[HSE06 + SOC] lithium lead oxide Li8PbO6 [R-3, No. 148], electrons in the conduction band: thermopower at 300 K for a doping level of 1e+18 cm⁻³ = -448 uV/K, thermopower at 300 K for a doping level of 1e+19 cm⁻³ = -254 uV/K, thermopower at 300 K for a doping level of 1e+20 cm⁻³ = -94 uV/K, thermopower at 300 K for a doping level of 1e+21 cm⁻³ = -23 uV/K
[HSE06 + SOC] antiperovskite Ca3SnO, positive charge carriers (holes): thermopower at 300 K for a doping level of 1e+18 cm⁻³ = 272 uV/K, thermopower at 300 K for a doping level of 1e+19 cm⁻³ = 112 uV/K, thermopower at 300 K for a doping level of 1e+20 cm⁻³ = 43 uV/K
[r2SCAN + SOC] LaAlO3 [I4/mcm], electrons: thermopower at 300 K for a doping level of 1e+18 cm⁻³ = -421 uV/K, thermopower at 300 K for a doping level of 1e+19 cm⁻³ = -230 uV/K, thermopower at 300 K for a doping level of 1e+20 cm⁻³ = -78 uV/K, thermopower at 300 K for a doping level of 1e+21 cm⁻³ = -22 uV/K
[HSE06 + SOC] ScOCl [Pmmn], holes: thermopower at 300 K for a doping level of 1e+18 cm⁻³ = 693 uV/K, thermopower at 300 K for a doping level of 1e+19 cm⁻³ = 495 uV/K, thermopower at 300 K for a doping level of 1e+20 cm⁻³ = 304 uV/K, thermopower at 300 K for a doping level of 1e+21 cm⁻³ = 136 uV/K
[HSE06 + SOC] TlAs2O6 [P-31m, No. 162], positive charge carriers (holes): thermopower at 300 K for a doping level of 1e+18 cm⁻³ = 680 uV/K, thermopower at 300 K for a doping level of 1e+19 cm⁻³ = 482 uV/K, thermopower at 300 K for a doping level of 1e+20 cm⁻³ = 288 uV/K, thermopower at 300 K for a doping level of 1e+21 cm⁻³ = 121 uV/K
[r2SCAN + SOC] zinc tantalum oxide ZnTa2O6 [Imm2, No. 44], electrons in the conduction band: thermopower at 300 K for a doping level of 1e+18 cm⁻³ = -572 uV/K, thermopower at 300 K for a doping level of 1e+19 cm⁻³ = -380 uV/K, thermopower at 300 K for a doping level of 1e+20 cm⁻³ = -220 uV/K, thermopower at 300 K for a doping level of 1e+21 cm⁻³ = -72 uV/K
[HSE06 + SOC] NiSi3P4 [I-42m, No. 121], positive charge carriers (holes): thermopower at 300 K for a doping level of 1e+18 cm⁻³ = 503 uV/K, thermopower at 300 K for a doping level of 1e+19 cm⁻³ = 308 uV/K, thermopower at 300 K for a doping level of 1e+20 cm⁻³ = 145 uV/K, thermopower at 300 K for a doping level of 1e+21 cm⁻³ = 64 uV/K
[HSE06 + SOC] PbB2O3F2 [P31m], electrons: thermopower at 300 K for a doping level of 1e+18 cm⁻³ = -667 uV/K, thermopower at 300 K for a doping level of 1e+19 cm⁻³ = -469 uV/K, thermopower at 300 K for a doping level of 1e+20 cm⁻³ = -275 uV/K, thermopower at 300 K for a doping level of 1e+21 cm⁻³ = -112 uV/K
[HSE06 + SOC] SrIn [Fdd2], electrons: thermopower at 300 K for a doping level of 1e+18 cm⁻³ = -41 uV/K, thermopower at 300 K for a doping level of 1e+19 cm⁻³ = -42 uV/K, thermopower at 300 K for a doping level of 1e+20 cm⁻³ = -51 uV/K, thermopower at 300 K for a doping level of 1e+21 cm⁻³ = -41 uV/K
[r2SCAN + SOC] In2Se2S [I41md, No. 109], positive charge carriers (holes): thermopower at 300 K for a doping level of 1e+18 cm⁻³ = 519 uV/K, thermopower at 300 K for a doping level of 1e+19 cm⁻³ = 329 uV/K, thermopower at 300 K for a doping level of 1e+20 cm⁻³ = 178 uV/K, thermopower at 300 K for a doping level of 1e+21 cm⁻³ = 75 uV/K
[HSE06 + SOC] CuAu-ordered CuAlSe2, electrons in the conduction band: thermopower at 300 K for a doping level of 1e+18 cm⁻³ = -302 uV/K, thermopower at 300 K for a doping level of 1e+19 cm⁻³ = -128 uV/K, thermopower at 300 K for a doping level of 1e+20 cm⁻³ = -35 uV/K
[r2SCAN + SOC] GaVO4 [Cmcm], holes: thermopower at 300 K for a doping level of 1e+18 cm⁻³ = 583 uV/K, thermopower at 300 K for a doping level of 1e+19 cm⁻³ = 386 uV/K, thermopower at 300 K for a doping level of 1e+20 cm⁻³ = 198 uV/K, thermopower at 300 K for a doping level of 1e+21 cm⁻³ = 75 uV/K
[HSE06 + SOC] YCd4O(BO3)3 [Cm, No. 8], positive charge carriers (holes): thermopower at 300 K for a doping level of 1e+18 cm⁻³ = 656 uV/K, thermopower at 300 K for a doping level of 1e+19 cm⁻³ = 458 uV/K, thermopower at 300 K for a doping level of 1e+20 cm⁻³ = 264 uV/K, thermopower at 300 K for a doping level of 1e+21 cm⁻³ = 96 uV/K
[HSE06 + SOC] InGeTe3 [P-31m, No. 162], positive charge carriers (holes): thermopower at 300 K for a doping level of 1e+18 cm⁻³ = 356 uV/K, thermopower at 300 K for a doping level of 1e+19 cm⁻³ = 175 uV/K, thermopower at 300 K for a doping level of 1e+20 cm⁻³ = 94 uV/K, thermopower at 300 K for a doping level of 1e+21 cm⁻³ = 57 uV/K
[r2SCAN + SOC] lithium neodymium germanide LiNdGe [P-62m, No. 189], electrons in the conduction band (remark: The undoped crystal's own electrons and holes change the coefficient by 10 μV/K or more up to 10¹⁹ per cm³ at 300 K, up to 10²⁰ at 600 K and up to 10²⁰ at 900 K, and the second set's often at heavier doping and lower temperature too. Those values hang on the overlap, and on giving electrons and holes the same relaxation time. r2SCAN can close a real gap. In the DFT code and without spin-orbit coupling, HSE06 gives these bands no gap): thermopower at 300 K for a doping level of 1e+18 cm⁻³ = -57 uV/K, thermopower at 300 K for a doping level of 1e+19 cm⁻³ = -77 uV/K, thermopower at 300 K for a doping level of 1e+20 cm⁻³ = -51 uV/K, thermopower at 300 K for a doping level of 1e+21 cm⁻³ = -10 uV/K
[r2SCAN + SOC] calcium palladium fluoride CaPdF4 [I4/mcm, No. 140], electrons in the conduction band (remark: The undoped crystal's own electrons and holes change the coefficient by 10 μV/K or more up to 10¹⁸ per cm³ at 900 K, and the second set's often at heavier doping and lower temperature too. Those values hang on the gap, and on giving electrons and holes the same relaxation time. r2SCAN usually makes a gap too narrow. HSE06 gives these bands a gap of 3.42 eV): thermopower at 300 K for a doping level of 1e+18 cm⁻³ = -668 uV/K, thermopower at 300 K for a doping level of 1e+19 cm⁻³ = -470 uV/K, thermopower at 300 K for a doping level of 1e+20 cm⁻³ = -276 uV/K, thermopower at 300 K for a doping level of 1e+21 cm⁻³ = -112 uV/K